DFT results

Crystal	Space group	Method	Remark	Mixing energy relative to HgSe and ZnSe in the P42/mnm structure [meV/atom]
orthorhombic ordered Zn0.5Hg0.5Se	No. 65	r²SCAN+D3(BJ)	doubtful: it includes the strain energy of another functional's geometry	15.29